## monoclinic BaMn$_{3}$P$_{4}$O$_{14}$ (P2$_{1}$/c, no. 14), evaluated at temperature T = 300 K
r2SCAN+U results
cubic force at classical thermal amplitudes (% of harmonic): 14
percent of heat-carrying phonon scattering due to four-phonon processes: 6
wave-like tunneling share of κ$_{L}$ in percent: 19

## InSb-IV (Cmcm), at 300 K
r2SCAN+rVV10 results
cubic force at classical thermal amplitudes (% of harmonic): 30
percent of heat-carrying phonon scattering due to four-phonon processes: 21
wave-like tunneling share of κ$_{L}$ in percent: 10